Simulation summary

* gas-phase dissociation Hf(CF3)(NMe2)3 → Hf(NMe2)3 + CF3: r2SCAN-D4//ωB97X-D3(BJ) (remark: not checked against measurements) bond dissociation energy at 0 K 3.53 eV
* the gas-phase dissociation ScCl2(NHtBu) → ScCl(NHtBu) + Cl: B2GP-PLYP-D3(BJ)//ωB97X-D3(BJ) (remark: not checked against measurements) bond dissociation energy at 0 K 5.43 eV
* gas-phase dissociation SbCl2(OiPr) → SbCl2 + OiPr: ωB97M-V//ωB97X-D3(BJ) (remark: not checked against measurements) bond dissociation energy at 0 K 3.17 eV
* gas-phase dissociation Fe(C6H6)(C4H6) → Fe(C6H6) + 1,3-C4H6, ligand: butadiene: B2GP-PLYP-D3(BJ)//ωB97X-D3(BJ) (remark: not checked against measurements; the double hybrid and the other functionals disagree) bond dissociation energy at 0 K 3.83 eV
* the gas-phase dissociation GeMe3(NiPr2) → GeMe2(NiPr2) + CH3: PBE0-D3(BJ)//ωB97X-D3(BJ) (remark: not checked against measurements) bond dissociation energy at 0 K 3.15 eV
* gas-phase dissociation InCp3 → InCp2 + Cp: PBE0-D3(BJ)//ωB97X-D3(BJ) (remark: not checked against measurements) bond dissociation energy at 0 K 2.02 eV
* loss of the hfac ligand from gas-phase Mg(OH)(hfac) to give Mg(OH), hfac: hexafluoroacetylacetonato: r2SCAN-D4//ωB97X-D3(BJ) (remark: not checked against measurements) bond dissociation energy at 0 K 5.27 eV
* the gas-phase dissociation V(SiMe3)Cl3 → V(SiMe3)Cl2 + Cl: B2GP-PLYP-D3(BJ)//ωB97X-D3(BJ) (remark: not checked against measurements; spin-contaminated) bond dissociation energy at 0 K 3.62 eV
* gas-phase dissociation NbCl4(NHtBu) → NbCl4 + NHtBu: B2GP-PLYP-D3(BJ)//ωB97X-D3(BJ) (remark: not checked against measurements) bond dissociation energy at 0 K 2.89 eV
* gas-phase dissociation TeCl(OtBu) → Te(OtBu) + Cl: r2SCAN-D4//ωB97X-D3(BJ) (remark: not checked against measurements) bond dissociation energy at 0 K 2.76 eV
* the gas-phase dissociation Fe(CO)3(py) → Fe(CO)3 + pyridine, py: pyridine: r2SCAN-D4//ωB97X-D3(BJ) (remark: not checked against measurements) bond dissociation energy at 0 K 1.53 eV
* gas-phase dissociation TeH(hmds) → TeH + hmds, hmds: bis(trimethylsilyl)amido: ωB97M-V//ωB97X-D3(BJ) (remark: not checked against measurements) bond dissociation energy at 0 K 2.28 eV
* gas-phase dissociation Hf(OMe)4(OMe2) → Hf(OMe)4 + Me2O: r2SCAN-D4//ωB97X-D3(BJ) (remark: not checked against measurements) bond dissociation energy at 0 K 0.47 eV
* gas-phase dissociation Mn(OH)(acac) → Mn(acac) + OH, acac: acetylacetonato: ωB97M-V//ωB97X-D3(BJ) (remark: not checked against measurements) bond dissociation energy at 0 K 4.44 eV
* the gas-phase dissociation SiMe3(StBu) → SiMe3 + StBu: CCSD(T)//ωB97X-D3(BJ) (remark: not checked against measurements) bond dissociation energy at 0 K 3.87 eV
* gas-phase dissociation Fe(iPr-amd)2 → Fe(iPr-amd) + iPr-amd, iPr-amd: N,N'-diisopropylacetamidinato: B2GP-PLYP-D3(BJ)//ωB97X-D3(BJ) (remark: not checked against measurements; a ground state's spin is unsure) bond dissociation energy at 0 K 4.44 eV
* gas-phase dissociation La(NHMe)3 → La(NHMe)2 + NHMe: r2SCAN-D4//ωB97X-D3(BJ) (remark: not checked against measurements) bond dissociation energy at 0 K 3.46 eV
* the gas-phase dissociation LaCl3(thf) → LaCl2(thf) + Cl, thf: tetrahydrofuran: PBE0-D3(BJ)//ωB97X-D3(BJ) (remark: not checked against measurements) bond dissociation energy at 0 K 5.53 eV
* the gas-phase dissociation Ru(CO)3(NH3) → Ru(CO)2(NH3) + CO: CCSD(T)//ωB97X-D3(BJ) (remark: not checked against measurements; some of this molecule's thresholds have a large triples correction) bond dissociation energy at 0 K 1.58 eV